Calculated properties

1. Hf6C3N (C2, no. 5): r²SCAN formation energy -1.09 eV/atom
2. BaSrP2F10 (Imm2): r²SCAN formation energy -3.09 eV/atom
3. LiGaS2 (I-42d): PBEsol formation energy -1.04 eV/atom
4. IBrCl2 (P-1, no. 2): HSE06+D3(BJ) formation energy -0.39 eV/atom
5. TiNbPt3Al3 (Pmm2, no. 25): PBEsol formation energy -0.66 eV/atom
6. LaAsS4 (I4_1/a, no. 88): PBEsol formation energy -0.84 eV/atom
7. CIAs (Pmmn, no. 59): PET-OMat-S+D3(BJ) (machine-learned potential) formation energy 1.07 eV/atom
8. PtV2S6 (C2/m, no. 12): LDA (remark: doubtful: it includes the strain energy of another functional's geometry) formation energy -0.84 eV/atom
9. Ti3IrN (Pm-3m): r²SCAN formation energy -1.25 eV/atom
10. Ba4AsI5 (Immm, no. 71): TPSS (remark: doubtful: it includes the strain energy of another functional's geometry) formation energy -1.81 eV/atom
11. Ti6Ga2S (Fm-3m): MACE-MPA-0 (machine-learned potential) formation energy -0.47 eV/atom
12. MgSn2PbTe4 (P2/m, no. 10): HSE06 formation energy -0.47 eV/atom
13. CsNa2As (R-3m, no. 166): mBEEF formation energy -0.45 eV/atom
14. MgSnF6 (P-31c, no. 163): r²SCAN formation energy -3.17 eV/atom
15. NaSnAs (R-3m): TM (remark: doubtful: it includes the strain energy of another functional's geometry) formation energy -0.28 eV/atom
16. Pt3CuAl4 (Pmmm): r²SCAN formation energy -0.84 eV/atom
17. Ta2IrAl5 (C2/m, no. 12): r2SCAN+D3(BJ)-ATM formation energy -0.31 eV/atom
18. NaAlSiSe4 (I-4): HSE06 formation energy -0.90 eV/atom
19. CuAu-ordered CuAlS2: MS0 formation energy -0.89 eV/atom
20. AgCu4AuSn2 (Pmm2): r²SCAN formation energy 0.04 eV/atom
21. Cd4ZnS4Se (R3m, no. 160): r2SCAN+rVV10 (remark: doubtful: it includes the strain energy of another functional's geometry) formation energy -0.81 eV/atom
22. Cd3Zn4S3Se4 (R3m, no. 160): r²SCAN formation energy -0.60 eV/atom
23. SrPtH4 (Immm, no. 71): PBEsol formation energy -0.56 eV/atom
24. K3ScH2F4 (C2/m, no. 12): PET-MAD-S 1.6 (machine-learned potential) formation energy -2.52 eV/atom